CoMnO3(OH) (Pmn21); HSE; calculated energy band gap: 2.74 eV
trigonal palladium telluride Pd5Te4 (P3); r²SCAN+rVV10; calculated energy band gap: 0.00 eV
trigonal manganese platinum oxide Mn2PtO6 (P-31m); r²SCAN+U+rVV10; calculated energy band gap: 2.01 eV
CuFeRu2O6 (C2/m); r²SCAN+U; calculated energy band gap: 0.00 eV
Ni6O7 (P-1); r²SCAN+U; calculated energy band gap: 0.00 eV
Li5AsO (C2/m); HSE; calculated energy band gap: 2.13 eV
hexagonal scandium silicide ScSi (P-62m); r²SCAN; calculated energy band gap: 0.00 eV; vs observed: ScSi (Cmcm): band gap 0 eV (metallic, no gap)
tetragonal intermetallic LuYMn4 (I-4m2); GGA-PBEsol; calculated energy band gap: 0.00 eV
trigonal RbK5Si6B18 (P3m1); HSE; calculated energy band gap: 3.15 eV
LiNiAl2O4 (C2/m); r²SCAN+U; calculated energy band gap: 0.87 eV
rhombohedral cadmium thorium sulfide CdTh5S4 (R-3m); HSE; calculated energy band gap: 0.00 eV
tetragonal magnesium carbide MgC2 (P42/mnm); HSE; calculated energy band gap: 3.73 eV
monoclinic MnFeSe2I (C2/m); r²SCAN+rVV10; calculated energy band gap: 0.57 eV
triclinic Be3Te8SeO16F12 (P1); HSE06+D3; calculated energy band gap: 4.28 eV
α-Li3N; HSE; calculated energy band gap: 2.00 eV; vs observed: band gap 2.2 eV (300 K)
monoclinic Ag3(HSeO4)(SeO4) (Cc); HSE; calculated energy band gap: 2.72 eV